Computed values

low quartz (silicon dioxide), Sn-Al pair (Sn_{Si}–Al_{Si}), charge 0, spin 1/2, about C1 symmetry, nucleus: Si with 4 O at 1.60 to 1.62 Å, 4.62 Å from the atom with the most spin; DFT-HSE06 (remark: HSE06, which gave the structure, may spread the hole too far; the isotropic part lacks core polarization); smallest-magnitude principal value of the ²⁹Si hyperfine tensor 0.44 MHz; ²⁹Si A-tensor principal component of second-largest magnitude 0.75 MHz; ²⁹Si principal hyperfine coupling constant of largest magnitude 0.80 MHz
amorphous InGaO_x (In/Ga = 3/1), O atom (bonded to 3 In and 1 Ga; 3.96 Å from the defect) at interstitial H (charge -1; as H on metal; nearest metals Ga at 1.6 Å, In at 2.3 Å, In at 3.0 Å, Ga at 3.4 Å and In at 3.5 Å); DFT-r2SCAN (remark: such values missed their lab check; a learned potential made the glass; usually not the lowest form at this charge; includes a lasting rearrangement of the glass); electric quadrupole coupling constant C_Q of the O-17 nucleus -2.53 MHz; quadrupolar asymmetry 0.49